Calculated properties

crystal & space group & case & functional & remark & result \\
\hline
Ti3MoCN(010) surface & Imm2 & film thickness 4.2 Å & PBEsol & - & average nearest-neighbour interatomic distance 2.031 Å; separation of the film's two opposite outermost atomic planes 2.567 Å; smallest interatomic separation 2.011 Å \\
GaAlNAs(11-20) surface & P3m1, No. 156 & 7.2 Å thin film & PBE & - & ionisation energy 5.03 eV \\
OsPt$_{4}$(10-11) surface & R-3m, No. 166 & 9.5 Å thin film & LDA & doubtful: it includes the strain energy of another functional's geometry & surface formation energy 2.80 J/m^2 \\
AlIn3Sb2Bi2 & Fmm2 & sheet, 2 layers & PBE+D3(BJ) & - & computed bandgap 0.00 eV \\